DFT results

PBEsol predicts that NiHgF$_{3}$ [#221] has an electronic DOS in a window of about ±0.2 eV centered on the Fermi energy of 0.521 states/eV per atom, a spin polarization near E$_{F}$ of -11.17 % and a maximum local spin moment of 1.675 μB.
PBEsol predicts that Ti2InN [P63/mmc] (at 3 GPa) has an electronic DOS in a window of about ±0.2 eV centered on the Fermi energy of 0.531 states/eV per atom.
PBE gives PtPdGeSi [#26] (constrained to the PtNiGeSi lattice) an electronic DOS in a window of about ±0.2 eV centered on the Fermi energy of 0.249 states/eV per atom.
r2SCAN predicts that Sn4SiGe3 [Cm] (+3% biaxial strain in the (001) plane) has an electronic DOS in a window of about ±0.2 eV centered on the Fermi energy of 0.077 states/eV per atom, an energy relative to the unstrained structure of 16.14 meV per atom and a mean in-plane stress σ$_{∥}$ (positive = tensile) of 2.912 GPa.
LDA predicts that TaVN$_{2}$ [#25] has an electronic DOS in a window of about ±0.2 eV centered on the Fermi energy of 0.107 states/eV per atom.
PBEsol gives CaMg$_{4}$Y [#216] an electronic DOS in a window of about ±0.2 eV centered on the Fermi energy of 0.703 states/eV per atom.
SCAN gives Ca$_{2}$Hg$_{3}$Ge [#166] an electronic DOS in a window of about ±0.2 eV centered on the Fermi energy of 0.413 states/eV per atom.
LDA predicts that 1T-PtSe2 [P-3m1] (remark: doubtful) has an electronic DOS in a window of about ±0.2 eV centered on the Fermi energy of 0.245 states/eV per atom and a ⟨v$_{F}$⟩ of 4.506 10⁵ m/s.
PW91 gives RuCrCN [#187] an electronic DOS in a window of about ±0.2 eV centered on the Fermi energy of 0.621 states/eV per atom.
r2SCAN predicts that ThTc$_{2}$Si$_{2}$ [#139] (-0.8% isotropic strain within the (001) plane) has an electronic DOS in a window of about ±0.2 eV centered on the Fermi energy of 0.901 states/eV per atom, an energy relative to the unstrained structure of 1.073 meV per atom and a mean in-plane stress σ$_{∥}$ (positive = tensile) of -0.709 GPa.
LDA gives FeAs [#194] an electronic DOS in a window of about ±0.2 eV centered on the Fermi energy of 0.956 states/eV per atom, a ⟨v$_{F}$⟩ of 3.134 10⁵ m/s, a spin polarization near E$_{F}$ of -35.13 % and a maximum local spin moment of 0.908 μB. In the lab, FeAs (MnP type, Pnma) shows an ordered moment of 0.5 μB (for Fe, double helix magnetic order).
PBEsol+D3(BJ)-ATM gives AlCu [#187] (+1.6% isotropic strain within the (0001) plane) an electronic DOS in a window of about ±0.2 eV centered on the Fermi energy of 0.246 states/eV per atom, an energy relative to the unstrained structure of 4.451 meV per atom and a mean in-plane stress σ$_{∥}$ (positive = tensile) of 3.467 GPa.
RPBE gives CoPd [R-3m] an electronic DOS in a window of about ±0.2 eV centered on the Fermi energy of 1.085 states/eV per atom, a ⟨v$_{F}$⟩ of 3.562 10⁵ m/s, a spin polarization near E$_{F}$ of -74.75 % and a maximum local spin moment of 1.905 μB. Experimentally, CoPd (phase not stated) has an ordered moment of 1.97 μB (for Co, neutron diffraction).
r2SCAN gives B2 ScRu [#221] (-3.6% [001] uniaxial strain, lateral dimensions fixed) an electronic DOS in a window of about ±0.2 eV centered on the Fermi energy of 0.799 states/eV per atom and a ⟨v$_{F}$⟩ of 5.751 10⁵ m/s.
PBE gives NiAs-type MoN [P63/mmc] (-2.4% biaxial strain in the (10-10) plane) an electronic DOS in a window of about ±0.2 eV centered on the Fermi energy of 0.451 states/eV per atom and a ⟨v$_{F}$⟩ of 7.132 10⁵ m/s.
PBEsol gives FeCo7 [P4/mmm] (-1% uniaxial strain along [100]) an electronic DOS in a window of about ±0.2 eV centered on the Fermi energy of 1.113 states/eV per atom, a spin polarization near E$_{F}$ of -64.20 %, a maximum local spin moment of 2.531 μB, an energy relative to the unstrained structure of 0.555 meV per atom and a uniaxial stress σ (positive in tension) of -1.550 GPa.
TPSS predicts that L12 PdAu3 [Pm-3m] (-1.5% uniaxial strain along [001]) (remark: doubtful) has an electronic DOS in a window of about ±0.2 eV centered on the Fermi energy of 0.310 states/eV per atom.
PBE predicts that B2 NiAl (P = 8 GPa) has an electronic DOS in a window of about ±0.2 eV centered on the Fermi energy of 0.396 states/eV per atom and a ⟨v$_{F}$⟩ of 7.540 10⁵ m/s.
PBE gives RhNiAuZn [#216] an electronic DOS in a window of about ±0.2 eV centered on the Fermi energy of 1.031 states/eV per atom, a ⟨v$_{F}$⟩ of 1.851 10⁵ m/s, a spin polarization near E$_{F}$ of -62.97 % and a maximum local spin moment of 0.500 μB.
LDA gives Hf$_{2}$InC MAX phase (uniaxial strain ε = -1.2% along [1$\bar{1}$00]) an electronic DOS in a window of about ±0.2 eV centered on the Fermi energy of 0.249 states/eV per atom.
WC gives PtCu$_{6}$ [#166] (-3% (0001) biaxial strain, out-of-plane dimension fixed) an electronic DOS in a window of about ±0.2 eV centered on the Fermi energy of 0.317 states/eV per atom.
revPBE gives hexagonal InVP₂I₂ [P6̄m2] an electronic DOS in a window of about ±0.2 eV centered on the Fermi energy of 0.457 states/eV per atom.
PBEsol gives VNbO$_{4}$ [#65] (uniaxial strain ε = +1.2% along [100]) an electronic DOS in a window of about ±0.2 eV centered on the Fermi energy of 0.537 states/eV per atom, a spin polarization near E$_{F}$ of 81.25 %, a maximum local spin moment of 1.463 μB, an energy relative to the unstrained structure of 2.027 meV per atom and a uniaxial stress σ (positive in tension) of 5.440 GPa.
PBEsol gives PdNiSi$_{2}$ [#31] an electronic DOS in a window of about ±0.2 eV centered on the Fermi energy of 0.251 states/eV per atom.